First-principles data

* ZrO2–crystalline V interface, with 2 O/nm² at the interface: r2SCAN with HSE06 band edges (remark: a learned potential made the glass; doubtful) Φ_Bp 4.244 eV
* ZrO2–Zr interface: r2SCAN with HSE06 band edges (remark: a learned potential made the glass; doubtful) Φ_Bp 4.251 eV
* ZrO2–crystalline Zr3TaN4 interface, with 2 O/nm² at the interface: r2SCAN with HSE06 band edges (remark: a learned potential made the glass; doubtful) Φ_Bp 4.062 eV
* HfO2–crystalline MoAlC2 interface: r2SCAN with HSE06 band edges (remark: a learned potential made the glass; doubtful) Φ_Bp 4.313 eV
* ZrO2–crystalline Zr3TiN4 interface, with 2 O/nm² at the interface: r2SCAN with HSE06 band edges (remark: a learned potential made the glass; doubtful) Φ_Bp 3.862 eV
* GaN–Tb0.8Si0.2O1.6 interface: r2SCAN with hybrid band edges (remark: a learned potential made the glass; 4f levels left out) valence band offset (barrier for holes) 0.971 eV
* crystalline V3MoN4 on amorphous Al2O3 with 2 O/nm² between them: r2SCAN with HSE06 band edges (remark: a learned potential made the glass; doubtful) Φ_Bp 3.744 eV
* SiO2–Hf3Zr interface: r2SCAN with HSE06 band edges (remark: a learned potential made the glass; doubtful) Φ_Bp 5.463 eV
* Bi3Se4(0001)/Bi2Se3O10(110) interface: r2SCAN+rVV10 with HSE06 band edges (remark: this method failed a lab check: a barrier's change between two metals on one substrate) Φ_Bp 3.15 eV
* 4H-SiC–Mg0.6B0.4O1.2 interface: r2SCAN with hybrid band edges (remark: a learned potential made the glass) valence band offset (barrier for holes) 3.028 eV
* ZrO2–Mo3Al interface: r2SCAN with HSE06 band edges (remark: a learned potential made the glass; doubtful) Φ_Bp 3.97 eV
* GaN–Zn0.9Y0.1O0.64N0.27 interface: r2SCAN with hybrid band edges (remark: a learned potential made the glass) valence band offset (barrier for holes) -0.042 eV
* CrO2(110)/PbS(100) interface: r2SCAN+rVV10 with HSE06 band edges (remark: this method failed a lab check: a barrier's change between two metals on one substrate) Φ_Bp -0.11 eV
* ZrO2–Au3Al interface: r2SCAN with HSE06 band edges (remark: a learned potential made the glass; doubtful) Φ_Bp 3.728 eV
* SiO2–GaW interface: r2SCAN with HSE06 band edges (remark: a learned potential made the glass; doubtful) Φ_Bp 4.868 eV
* HfO2–crystalline CrIr interface, with 7 O/nm² at the interface: r2SCAN with HSE06 band edges (remark: a learned potential made the glass; doubtful) Φ_Bp 2.811 eV